Computed values

r2SCAN meta-GGA gives an Au substitutional on Co (site 1 of 5) in trigonal Fe-Co compound Fe3Co5 (space group P3m1) (dopant: Au, 20%) an electronic DOS in a window of about ±0.4 eV centered on the Fermi energy of 0.826 states/eV per atom, a spin polarisation near the Fermi level of -66.82 % and a maximum spin magnetic moment on a single atom of 2.989 μ_B.
DFT (PBEsol) gives a (010)-oriented surface of monoclinic MgCdZnTe3 (magnesium cadmium zinc telluride) (space group Cm) (film thickness 6.7 Å) a γ_surf of 0.33 J m-2.
HISS+SOC gives a Fe substitutional on Ru in tetragonal GePRu2Sr (space group I4mm) (1 of 10 replaced) an electronic DOS in a window of about ±0.4 eV centered on the Fermi energy of 0.341 states/eV per atom.
TM predicts that a neutral vacant Ta site (14-fold site) in tetragonal Ta-Cr compound Ta8Cr (space group I4/mmm) (supercell size: 27 atoms) has an electronic DOS in a window of about ±0.4 eV centered on the Fermi energy of 1.265 states/eV per atom.